When Mn2InP2 [Cmmm] is calculated with BEEF-vdW (remark: not the ground state; doubtful), the ΔEf is -0.06 eV/atom.
We ran DFT (r2SCAN) on GaAl3As2Sb2 [P-4m2] and found that its ΔEf is -0.41 eV/atom.